Computed values

When a sheet of CrSCl (two layers, parallel, Cl over Cr) is calculated with r²SCAN+rVV10 (remark: doubtful), the electron affinity (EA) is 5.67 eV.

When a nanosheet of InGaSSe₂ (bilayer, one layer rotated by 180°, Se directly above In) is calculated with HSE06+D3(BJ) (remark: doubtful: the run may have ended in a false, metastable or unconverged electronic or spin state), the electron affinity (EA) is 3.93 eV.

We ran v2-sregTM on a nanosheet of PbZnSeTe (bilayer, one layer rotated by 180°, Se directly above Te) (remark: doubtful) and found that its electron affinity (EA) is 4.28 eV.

When a sheet of SrH2S2 is calculated with HSE06+D3, the electron affinity (EA) is 1.11 eV.

When a nanosheet of LaFI₂ is calculated with LDA, the electron affinity (EA) is 3.90 eV.

We ran LDA on a nanosheet of GaTeSiAs (bilayer, one layer rotated by 180°, Te directly above Si) (remark: doubtful) and found that its electron affinity (EA) is 4.62 eV.

When a nanosheet of SnAt₂ (bilayer, one layer rotated by 180°, At directly above Sn) is calculated with rVV10, the electron affinity (EA) is 4.20 eV.

When a nanosheet of PbAt₂ (2L, θ = 180°, At atop At) is calculated with r²SCAN+rVV10, the electron affinity (EA) is 3.77 eV.

When a nanosheet of WSTe (parallel-stacked bilayer, S on top of Te) is calculated with rev-vdW-DF2 (remark: doubtful), the electron affinity (EA) is 3.27 eV.

When a nanosheet of NbS₂H (parallel-stacked bilayer, S on top of H) is calculated with r²SCAN+D3(BJ), the electron affinity (EA) is 4.34 eV.

We ran HSE06+D3 on a nanosheet of NiO₂ (nickel dioxide) (2L, θ = 180°, O atop O) and found that its electron affinity (EA) is 6.78 eV.

When a nanosheet of Ga₂TeSe is calculated with rev-vdW-DF2 (remark: doubtful), the electron affinity (EA) is 4.12 eV.

We ran r²SCAN+D3(BJ) on a nanosheet of InGaSe₂ (2L, θ = 180°, Se atop Se) (remark: doubtful) and found that its electron affinity (EA) is 4.07 eV.

When a nanosheet of Te₂As₂S (parallel-stacked bilayer, Te on top of S) is calculated with rVV10, the electron affinity (EA) is 4.40 eV.

We ran r²SCAN+D3(BJ) on a nanosheet of Sc₂Se₃ (scandium(III) selenide) and found that its electron affinity (EA) is 4.87 eV.

We ran TM on a nanosheet of Po₃Bi₂ and found that its electron affinity (EA) is 4.35 eV.